Computed values

the dissociation of adsorbed TiHF into adsorbed TiH and F on the N/Ti-terminated TiN(100) surface was studied in optB88-vdW//rev-vdW-DF2 (remark: the same calculation in rev-vdW-DF2 missed its lab check), where its transition-state energy relative to the adsorbed reactant equals 1.65 eV. the fragmentation of an isolated W(CO)2(NO) molecule into W(CO)2⁻ and NO upon electron attachment was studied in CCSD(T)//ωB97X-D3(BJ) (remark: not checked against measurements; some of this molecule's thresholds have a large triples correction), where its thermochemical threshold at 0 K equals 1.50 eV. the chlorine-on-oxygen substitutional defect in amorphous indium-gallium-zinc oxide (In:Ga:Zn molar ratio of 1:3:6) (O site with Ga, Zn and In neighbors at 1.83, 2.04 and 2.13 Å in the pristine host, Fermi level at the CBM, relative to ½Cl2 and ½O2) was studied in DFT-HSE06 (remark: a learned potential made the glass; not checked against measurements; one site in one model), where its ΔEf (charge +1) equals 1.37 eV and its ΔEf (charge -1) equals 2.40 eV. the electron-impact fragmentation of AsCl2(NCO) gas into the positive ion AsCl2⁺ and the negative ion NCO⁻ was studied in PBE0-D3(BJ)//ωB97X-D3(BJ) (remark: not checked against measurements), where its thermochemical threshold at 0 K equals 8.47 eV. A Cl atom (bonded to Si, and to Al of the surface) of intact adsorbed SiMe3Cl on bare, unpassivated (10-10) AlN (adsorbed at a surface density of 1.08 × 10¹⁴ per cm²) was studied in r2SCAN ΔSCF on r2SCAN+rVV10 geometries (remark: not checked against measurements; at best metastable, as a reacted form is lower), where its Cl 2p3/2 BE shift (ref. Si-bonded Cl in TMCS gas) equals 0.39 eV, its initial-state part of the Cl 2p3/2 shift (relative to Cl bonded to Si in gaseous SiMe3Cl) equals 1.89 eV and its final-state (screening) part of the Cl 2p3/2 shift (relative to Cl bonded to Si in gaseous SiMe3Cl) equals -1.50 eV. the formation of Rh* and F* from RhF* on the Rh(111) surface with B preadsorbed at an areal density of 23.8 nm⁻² (lateral cell area: 1.01 nm²) was studied in r2SCAN+rVV10//rev-vdW-DF2 (remark: the same calculation in rev-vdW-DF2 missed its lab check on clean surfaces' barriers; the surface itself rearranges; a bond is so stretched that an adsorbate may be little more than its pieces; the layer rearranges into a lower form than its reference; the layer has a lower arrangement that the search missed; the saddle has no imaginary mode on a rigid slab; counts from the reactant's rearranged layer; the slab's lower magnetic state isn't used), where its transition-state energy relative to the adsorbed reactant equals 0.19 eV. Within optB88-vdW//r2SCAN+rVV10, the reaction O-H* + BuCCH → O-(BuCCH·H)* (BuCCH = 1-hexyne) on methylated amorphous SiO2 (a model of SiOCH), with 2.8 Si-CH3 and 1.4 OH per nm² (1.45 nm² cell) (remark: not checked against measurements; one patch of a glass that a learned potential made; the slab may have a lower form) is found to have a reaction energy from the separated reactants to the adsorbed products of -1.94 eV. Within LAK, MoPt2 in Immm, #71 (crystal structure from r²SCAN, cell edges a, b, c in order of increasing length) (remark: the lattice has imaginary phonons at 295 K in one or more functionals) is found to have a resistivity–mean free path product for transport along a, constant-λ approximation of 5.06 ×10⁻¹⁶ Ω m², a ρ₀λ product along b (constant mean free path approximation) of 11.0 ×10⁻¹⁶ Ω m², a (ρ₀λ)_c, constant mean free path of 15.2 ×10⁻¹⁶ Ω m² and a resistivity × mean free path (constant MFP, based on direction-averaged conductivity) of 8.45 ×10⁻¹⁶ Ω m². A C atom (bonded to O and 2 C) of intact adsorbed hexafluoroacetylacetone (enol) on clean m-HfO2(-111) (adsorbed at a surface density of 0.76 × 10¹⁴ per cm²) was studied in r2SCAN ΔSCF on r2SCAN+rVV10 geometries (remark: not checked against measurements; at best metastable, as a reacted form is lower), where its relative C 1s binding energy (zero at C bonded to O and 2 C in Hhfac vapour, 1.23, 1.43 and 1.54 Å from the neighbouring heavy atoms) equals -2.22 eV, its initial-state part of the C 1s shift (relative to C bonded to O and 2 C in gaseous Hhfac, 1.23, 1.43 and 1.54 Å from its heavy neighbours) equals -0.88 eV and its final-state (screening) part of the C 1s shift (relative to C bonded to O and 2 C in gaseous Hhfac, 1.23, 1.43 and 1.54 Å from its heavy neighbours) equals -1.34 eV. gaseous Zr(MeCp)(OMe)⁻ (doublet, anion of: methoxo(methylcyclopentadienyl)zirconium) was studied in PBE0-D3(BJ)//ωB97X-D3(BJ) (remark: a ground state's spin is unsure), where its ΔE_elec (quartet − doublet) equals -0.03 eV. Within rev-vdW-DF2, an ordered monolayer of the sulfonic acid C12H26O3S (R-SO3H → RSO3* + ½ H2, R = dodecyl) on pristine (0001) facet of Ru (4.54 × 10¹⁴ molecules/cm², 2 per cell) (remark: not checked against measurements) is found to have an energy change per molecule on reaction of the gas with the uncoated surface (negative if energy is released) of -2.75 eV, a reaction energy per unit area relative to the uncoated surface and gas-phase molecules (negative = favorable) of -12.5 eV/nm² and a work function Φ of the uncoated substrate of 5.34 eV. Within ωB97M-V/SMD//B3LYP-D4, the reaction in which HO2⁻ in water oxidizes the silicon–silicon bond of the Si model cluster SiH(SiH3)F-SiH3 (stepwise oxidative pathway, 1 M etchant, 3 added explicit waters) (remark: this method missed its lab check; the change with temperature is unreliable; rough, as its top isn't a saddle) is found to have an activation free energy at 80 °C (largest rise from the reactants or any earlier minimum, on or off the pathway) of 35.6 kJ mol⁻¹ and a common logarithm of the transition-state theory (TST) rate per bond per second in 1 molar etchant at 80 °C of 7.6.